Simulation summary

At the hybrid DFT (HSE06) level, CdZn2In2O6 [R3m] (remark: without LO-TO splitting) shows an ω_max(Γ) of 672 cm^-1.
At the DFT-PBEsol level, scandium monosulfide [P63/mmc] (remark: without LO-TO splitting) shows an ω_max(Γ) of 315 cm^-1.
According to DFT-PBEsol, MgB2SeS3 [Cm] (+2.25% isotropic strain within the (100) plane) (remark: without LO-TO splitting) has an ω_max(Γ) of 758 cm^-1.
At the PET-MAD-S 1.6 (machine-learned potential) level, Cu2AgI4 [P-42m] (+2.4% isotropic strain within the (001) plane) (remark: without LO-TO splitting) shows an ω_max(Γ) of 157 cm^-1.
At the hybrid DFT (HSE06) level, Ti4PtAg [Cmmm] (remark: doubtful: it relaxed to a cell whose proportions differ from the given one's by over 8%; without LO-TO splitting) shows an ω_max(Γ) of 321 cm^-1.
At the DFT-PBEsol level, B4PAsSb2 [R3m] (-1% uniaxial strain along [11-20]) (remark: without LO-TO splitting) shows an ω_max(Γ) of 763 cm^-1.
At the DFT-PBEsol level, Ir3CoW2 [R-3m] (remark: not the ground state; without LO-TO splitting) shows an ω_max(Γ) of 380 cm^-1.
According to DFT (r2SCAN), Mg2Y2Cu2As3P [Cm] (remark: without LO-TO splitting) has an ω_max(Γ) of 338 cm^-1.
At the DFT (r2SCAN) level, Ti4Pt3Cu [Pmmm] (remark: without LO-TO splitting) shows an ω_max(Γ) of 296 cm^-1.
According to PET-MAD-S 1.6 (machine-learned potential), Al2In3As4Sb [R3m] (remark: without LO-TO splitting) has an ω_max(Γ) of 371 cm^-1.
According to hybrid DFT (HSE06), fct iron platinum (under 6 GPa pressure) (remark: without LO-TO splitting) has an ω_max(Γ) of 256 cm^-1.
According to vdW-DF-cx, K3H2F [P-3m1] (remark: without LO-TO splitting) has an ω_max(Γ) of 808 cm^-1.
At the SOGGA level, Ru3ZrC [Pm-3m] (remark: without LO-TO splitting) shows an ω_max(Γ) of 563 cm^-1.
According to DFT (r2SCAN), Al4B2As3Sb3 [P3m1] (remark: doubtful: differences from other cells or methods may come from unequal k-meshes, smearings or other settings; without LO-TO splitting) has an ω_max(Γ) of 621 cm^-1.
At the DFT-PBEsol level, Rh4Bi4Se3S [R3] (+0.8% uniaxial strain along [11-20]) (remark: without LO-TO splitting) shows an ω_max(Γ) of 287 cm^-1.
At the DFT (r2SCAN) level, VAu [P4/nmm] (at 16 GPa) (remark: without LO-TO splitting) shows an ω_max(Γ) of 320 cm^-1.
According to HSE06+D3(BJ), SnHf2SSe5 [P3m1] (+2.4% uniaxial deformation along [11-20]) (remark: without LO-TO splitting) has an ω_max(Γ) of 308 cm^-1.
According to DFT-PBEsol, AlCuRuNb [F-43m] (remark: without LO-TO splitting) has an ω_max(Γ) of 286 cm^-1.
According to PET-OMat-S (machine-learned potential), AuCuTlRbI4 [C2] (+1% [100] uniaxial strain, lateral dimensions fixed) (remark: without LO-TO splitting) has an ω_max(Γ) of 243 cm^-1.
At the DFT (r2SCAN) level, InFrTe2 [P63/mmc] (remark: without LO-TO splitting) shows an ω_max(Γ) of 159 cm^-1.
At the PET-MAD-S 1.6 (machine-learned potential) level, CaTiV2O8 [I-4m2] (remark: without LO-TO splitting) shows an ω_max(Γ) of 939 cm^-1.
At the rVV10 level, Zr3S2Se4 [R3] (+1% uniaxial strain along [0001]) (remark: without LO-TO splitting) shows an ω_max(Γ) of 289 cm^-1.
According to MACE-MPA-0 (machine-learned potential), AlPSe4 [I-4] (remark: without LO-TO splitting) has an ω_max(Γ) of 364 cm^-1.
At the DFT-PBEsol level, strontium fluorosilicate [Fm-3m] (remark: without LO-TO splitting) shows an ω_max(Γ) of 708 cm^-1.